Formula  Symmetry  Case  Functional  Result
HoFeCo  Imma  (112) surface  r²SCAN  work function φ 3.59 eV
ScTe  P63/mmc  -  r2SCAN+rVV10  resistivity–mean free path product 30.5 10⁻¹⁶ Ω m²; ρλ along the best axis 26.7 10⁻¹⁶ Ω m²; ρλ figure of merit along the least favorable axis 42.5 10⁻¹⁶ Ω m²; charge-current spin polarization P_j (majority spin positive) 0.00 %